Calculated properties

Crystal	Space group	System	Functional	Density of states within about 0.2 eV of the Fermi level [states/eV per atom]	Spin polarisation near the Fermi level [%]	Largest spin moment on one atom [μB]
IrNi6Pt	No. 123	with the lattice vectors of Rh6IrPt	DFT (r2SCAN)	1.225	-72.53	1.050